Calculated properties

| formula | symmetry | system | method | wavenumber of the lowest-lying optical phonon at the Brillouin zone centre (negative if imaginary) [cm⁻¹] | direction-averaged optical dielectric constant | static refractive index n(0) averaged over directions | birefringence n_∥ − n_⊥ relative to the optic axis |
|---|---|---|---|---|---|---|---|
| K3ClBr2 | P-3m1 | at 0.5 GPa | LDA | 68.91 | 2.714 | 1.647 | -0.002 |